Rb₂SnF₆ (rubidium hexafluorostannate) (space group P3̄m1) by r2SCAN => net magnetic moment μ 0.00 Bohr magnetons per atom
NaTaF₆ (sodium hexafluorotantalate) (space group Fm3̄m) by r2SCAN => crystal density 3.62 g/cc, signed distance to the hull of all other phases (positive above) -67 meV atom⁻¹, cohesive energy 5.26 eV per atom
TlLaTe2 (space group R-3m) by G0W0@r²SCAN (with r²SCAN's spin-orbit coupling added) => computed spin-orbit-corrected G0W0 minimum direct gap 2.36 eV, computed difference between the direct and fundamental band gaps (G0W0+SOC) 0.75 eV
TaSr₂N₃ (space group C2/c) by r²SCAN+rVV10 => ΔEf -1.40 eV per atom
KGaO₂ (potassium metagallate) (space group R3̄m) by r2SCAN => ΔEf -1.90 eV per atom
Pt₂ScSi (space group Cmcm), (131) face by r2SCAN => surface energy 1.69 J/m2
rock-salt tin arsenide (space group Fm3̄m) by PBEsol, quasi-harmonic to first order => PBEsol mean coefficient of linear thermal expansion (CLTE) between 300 and 1000 K 17.2 ppm/K, αL (directional mean, 300 K, PBEsol) 16.8 ppm/K, thermodynamic Gruneisen parameter γth from PBEsol at room temperature 2.06, αV BT (300 K, PBEsol) 3.60 MPa/K
WRh3 (space group P63/mmc) by r2SCAN => crystal density 14.57 g/cc, signed distance to the hull of all other phases (positive above) -46 meV atom⁻¹, cohesive energy 6.34 eV per atom, total DOS at the Fermi energy 0.75 per eV per atom